TiCr<sub>5</sub> [C2/m], ε<sub>biax</sub> = -2.4% in the (010) plane / HSEsol / frequency of the lowest Γ-point optical mode (negative values denote imaginary frequencies): 224.9 cm⁻¹
cubic TiO<sub>2</sub> [Fm-3m] / r2SCAN / density ρ: 4.816 g/cm³ / average distance from each atom to its closest neighbor: 2.076 Å / lattice constant a: 4.794 Å / average Ti-site bond length (8 nearest neighbors): 2.076 Å; vs experiment: TiO2 (phase not stated): density = 4 g/cm³
TlCdInI2Br4 [C2] / HSE06 / calculated band-gap energy: 3.10 eV
TiMo<sub>2</sub> [Fd-3m] / r2SCAN / cell volume per atom: 16.8 Å³/atom
CuPtB<sub>2</sub> [I-4m2], under 4.5 GPa / HISS+SOC / calculated band-gap energy: 0.00 eV
CsK<sub>2</sub>TlCl<sub>4</sub> [P2/m] / HISS / compression modulus: 17 GPa
KAs4O6I [P6/mmm] / DD-RSH-CAM / calculated band-gap energy: 4.51 eV
Ga<sub>3</sub>AsN<sub>2</sub> [Cmc2<sub>1</sub>] / r2SCAN (remark: without LO-TO splitting) / highest optical phonon frequency at Γ: 606 cm⁻¹
ZrIrSb [F-43m] / PET-OMat-S+D3(BJ) (machine-learned potential) (remark: without LO-TO splitting) / highest optical phonon frequency at Γ: 207 cm⁻¹
Na2LaYSe4 [P2/m] / MACE-MPA-0 (machine-learned potential) (remark: without LO-TO splitting) / highest optical phonon frequency at Γ: 200 cm⁻¹
ScIn<sub>2</sub>YN<sub>4</sub> [R3m] / mBEEF / cell volume per atom: 12.9 Å³/atom
W<sub>8</sub>Hg [I4/mmm] / PET-MAD-S 1.6 (machine-learned potential) / compression modulus: 240 GPa